Simulation summary

| Compound | Case | Functional | Remark | Product-state bond length of the newly formed Si–N bond [Å] |
|---|---|---|---|---|
| β-Si3N4(0001) with 6.0 NH2 and 6.0 NH per nm² | reaction Hf-N-H* + SiH2Cl2 → Hf-N-SiH2Cl* + HCl (next cycle's ligand exchange; following N-H* + HfCl4 → N-HfCl3* + HCl and then N-HfCl3* + NH3 → N-HfCl2(NH2)* + HCl and then N-HfCl2(NH2)* + NH3 → N-HfCl(NH2)2* + HCl and then N-HfCl(NH2)2* + NH3 → N-Hf(NH2)3* + HCl; the grafted Hf is bonded to one N and two NH2 of the surface), 1.50 nm² cell | r2SCAN+rVV10 | other bonds change too | 1.67 |